- amorphous SiO2 with 4.1 OH per nm², reaction WF6 → WF5* + F* at a full inhibitor layer of bis(dimethylamino)dimethylsilane (bound by SiMe2(NMe2)2 + H* → SiC4H12N* + C2H7N; 2.1 per nm²), less one molecule per cell,, 1.45 nm² cell: rev-vdW-DF2//r2SCAN+rVV10 (remark: not checked against measurements; one patch of a glass that a learned potential made; the reference layer relaxed to a lower form; the slab has a lower form) transition-state energy (relative to the separated reactants) 1.54 eV, activation barrier (from the adsorbed state) 1.86 eV, shift of the transition-state energy by the inhibitor (inhibited less uninhibited surface, each at its best site) 1.00 eV
- adlayer of dmap on Ni/Si-terminated NiSi(111), 1.54 nm² cell, dmap: 1-dimethylamino-2-propoxide: rev-vdW-DF2 (remark: lies above a mixture of thinner and denser layers in rev-vdW-DF2) work function (3.2 per nm²) 2.99 eV, mean Bader charge per adsorbate (3.2 per nm²) -0.83 e